{"compound": "intermetallic Co₅Pt", "space_group": "Cmmm", "method": "DFT (PBEsol)", "volume [Å^3/atom]": 11.3}